First-principles data

Calculations on monoclinic AsP3Sr6 (Cm, monoclinic) with PBEsol yield an average distance between P and its 8 nearest neighbours of 3.185 Å and an average distance between As and its 8 nearest neighbours of 3.210 Å.